1. Si<sub>4</sub>C<sub>3</sub>Sn (space group No. 156): PBEsol ΔE<sub>f</sub> 0.4 eV/atom
2. GeSiO4 (space group P21212), (010) surface, 9.4 Å film: PBE surface formation energy 1.0 J m-2
3. zinc-blende BeS (space group No. 216): HSE06@PBE calculated E<sub>gap</sub> 4.1 eV [experiment: band gap = 5.5 eV]
4. beta-Zn<sub>2</sub>V<sub>2</sub>O<sub>7</sub>(110) surface, 5.0 Å film: r²SCAN surface formation energy 0.5 J m-2
5. rock-salt CdO(001) surface, 9.4 Å film: r²SCAN surface formation energy 0.8 J m-2 [experiment: CdO (Fm-3m): mean surface energy = 0.5 J/m² (rough surface enthalpy from heat of dissolution of powder, heat of solution calorimetry)]
6. HgZn<sub>2</sub>Sn<sub>3</sub>P<sub>6</sub> (space group No. 115): HSE03 calculated largest eigenvalue gap in the neighborhood of the Fermi level 0.529 eV, calculated occupied-unoccupied gap 0.529 eV
7. Nb3CoNi7 (space group Cm): r²SCAN DOS near E<sub>F</sub> (about ±0.4 eV) 0.620 states/eV per atom
8. WZr<sub>2</sub>MoSe<sub>8</sub> (space group No. 25): PET-OMAD-S (machine-learned potential) (remark: doubtful: it includes the strain energy of another functional's geometry) energy relative to the composition-weighted average of WMo<sub>3</sub>Se<sub>8</sub> and WZr<sub>3</sub>Se<sub>8</sub> in their Pmm2 forms 44.49 meV/atom
9. MgAl2S2Se2 (space group R-3m), under -2.4% of biaxial strain in the (0001) plane (on the ordered crystal's own axes): PBE+D3(BJ) a 3.694 Å, lattice constant c 37.81 Å
10. AuBe5-type ZrNi<sub>5</sub>: PBE (remark: doubtful) DOS near E<sub>F</sub> (about ±0.4 eV) 1.136 states/eV per atom, spin polarisation in the vicinity of the Fermi level -19.38 %
11. HfZrP2Cl2 (space group Pm): PBE+D3(BJ) mean interlayer distance 5.926 Å
12. TaNbC<sub>2</sub> (space group No. 187), neutral missing niobium atom (v<sub>Nb</sub>), 36-atom cell: PBEsol average outward movement of the atoms coordinating the defect site 0.172 Å, maximum atomic displacement in the host lattice 0.185 Å
13. RuIrSi2 (space group P4/mmm), Ni substituting for Ir, 1 in 8: r²SCAN DOS near E<sub>F</sub> (about ±0.4 eV) 0.535 states/eV per atom
14. PtTe (space group R-3m), sheet, 1 layer: r²SCAN+D3(BJ) avg. NN distance r<sub>NN</sub> 2.597 Å, thickness between the outermost atoms 4.013 Å, a 3.937 Å
15. HfTeSe, sheet: LDA (remark: doubtful: it includes the strain energy of another functional's geometry) enthalpy of mixing from the two-dimensional end members HfSe<sub>2</sub> and HfTe<sub>2</sub> of the same structure type 1.240 meV/atom
16. Cr2ICl5, sheet: revPBE (remark: doubtful: it includes the strain energy of another functional's geometry) enthalpy of mixing from the two-dimensional end members CrCl<sub>3</sub> and CrI<sub>3</sub> of the same structure type 10.78 meV/atom
17. PtAg<sub>3</sub>Cu<sub>4</sub> (space group No. 160): PET-OMat-S (machine-learned potential) V/N 15 Å³/atom
18. BN (space group No. 187), free-standing 2D crystal, 1 layer: HSE06@PBE electron affinity (EA) 1.0 eV [experiment: BN (cubic, F-43m): electron affinity = -0.3 eV]
19. CeCu2Ge2 (space group I4/mmm): PBE max. atomic spin moment m<sub>s</sub> 0.597 μB [experiment: ordered moment = 0.74 μB (ThCr2Si2 type, for Ce)]
20. Ge2SbAuTe5 (space group P3m1), Al substituting for Ge (site 1 of 2), 1 in 8: rVV10 DOS near E<sub>F</sub> (about ±0.4 eV) 0.502 states/eV per atom
21. omega-phase Zr(0001) surface, 8.3 Å film: ADP (force field) surface formation energy 1.3 J m-2 [experiment: Zr (α (hcp), P63/mmc): mean surface energy = 1.9 J/m²]
22. Ga<sub>3</sub>AlP<sub>2</sub>As<sub>2</sub>(010) surface (space group No. 8), 3.9 Å film: PBEsol surface formation energy 0.6 J m-2
23. HfTaSe<sub>2</sub>Te<sub>2</sub> (space group No. 6), free-standing 2D crystal, 2 layers: rev-vdW-DF2 DOS near E<sub>F</sub> (about ±0.2 eV) 0.500 states/eV per atom
24. ScBi<sub>2</sub>FeO<sub>6</sub> (space group No. 146), nickel incorporated on the iron sublattice (Ni<sub>Fe</sub>), 1 in 4: PBE (remark: doubtful) M<sub>tot</sub> per cell 16 μB
25. AgPS<sub>3</sub>(010) surface (space group No. 12), 13.5 Å film: LAK (remark: doubtful: it includes the strain energy of another functional's geometry) surface formation energy 0.2 J m-2
26. gamma-MoC(11-20) surface (space group No. 187), 5.8 Å film: PBEsol calculated E<sub>gap</sub> 0.0 eV [experiment: bulk MoC (phase not stated): band gap = 0 eV (a metal, no gap)]
27. In<sub>3</sub>Sn (space group No. 139): PBE ρ 6.938 g/cc, avg. NN distance r<sub>NN</sub> 3.392 Å, a 4.816 Å, lattice constant c 9.557 Å, average distance between In and its 12 nearest neighbours 3.397 Å, average distance between Sn and its 12 nearest neighbours 3.397 Å
28. Gd<sub>8</sub>O<sub>8</sub>SeS<sub>3</sub> (space group No. 164): PBE max. atomic spin moment m<sub>s</sub> 6.772 μB, energy relative to the composition-weighted average of Gd<sub>2</sub>O<sub>2</sub>Se and Gd<sub>2</sub>O<sub>2</sub>S in their P-3m1 forms 3.572 meV/atom
29. RuAl (space group No. 123), under +3% of biaxial strain in the (001) plane: revTPSS DOS near E<sub>F</sub> (about ±0.4 eV) 0.749 states/eV per atom
30. TiMo<sub>3</sub>C<sub>2</sub>N<sub>2</sub>(11-20) surface (space group No. 164), 4.3 Å film: LDA E<sub>vac</sub> − E<sub>F</sub> 4.2 eV
31. hexagonal Na<sub>3</sub>Bi(10-10) surface (space group No. 194), 14.0 Å film: LDA (remark: doubtful: it includes the strain energy of another functional's geometry) surface formation energy 0.6 J m-2
32. HfZrTaSe<sub>6</sub>, neutral missing selenium atom (v<sub>Se</sub>) (next to 2 Ta and 1 Zr) in a sheet, 27-atom cell, from the pure elements: PBEsol ΔE<sub>f</sub> 2.4 eV